DFT results

rhombohedral La2O in R-3m, No. 166 was studied in DFT-r2SCAN, where its capacity for lithium uptake on discharge to 0.05 V equals 0 mAh/g.

Within DFT-r2SCAN, orthorhombic LaScO3 in Pnma is found to have a capacity for lithium uptake on discharge to 0.05 V of 0 mAh/g.